With hybrid DFT (HSE06), we obtain for alpha-YSF in P4/nmm, No. 129 a calculated band gap E_g of 2.28 eV.
Calculations on BiNbO₄ in Cmc2₁, No. 36 with GW (G0W0 from r2SCAN) yield a calculated band gap E_g of 3.73 eV. Experiment gives BiNbO4 (phase not stated) a band gap of 2.6 eV.
With hybrid DFT (HSE06), we obtain for Cs₂CaMnCl₆ in Fm3̄m, No. 225 a calculated band gap E_g of 5.75 eV.
Calculations on Sr₂Cu(SeO₃)₂Cl₂ in P2₁/c, No. 14 with hybrid DFT (HSE06) yield a calculated band gap E_g of 3.69 eV.
With hybrid DFT (HSE06), we obtain for LuBiV₂O₈ in I4̄m2, No. 119 a calculated band gap E_g of 3.92 eV.
Calculations on Pd₂Pt₆Sn in P4₂/mnm, No. 136 with hybrid DFT (HSE06) yield a calculated band gap E_g of 0.00 eV.
With hybrid DFT (HSE06), we obtain for ZnV₂S₄ in Ima2, No. 46 a calculated band gap E_g of 1.40 eV.
Calculations on K₂PbNpS₄ in P2/m, No. 10 with hybrid DFT (HSE06) yield a calculated band gap E_g of 1.80 eV.
Calculations on SrCuMn2Se4 in Cmcm with hybrid DFT (HSE06) yield a calculated band gap E_g of 0.00 eV.
Calculations on Mn₂SiO₅ in Pnnm, No. 58 with hybrid DFT (HSE06) yield a calculated band gap E_g of 2.87 eV.
With hybrid DFT (HSE06), we obtain for KIr₂GeP in I4mm, No. 107 a calculated band gap E_g of 0.00 eV.
Calculations on CsSrPdF₆ in Imma, No. 74 with hybrid DFT (HSE06) yield a calculated band gap E_g of 3.25 eV.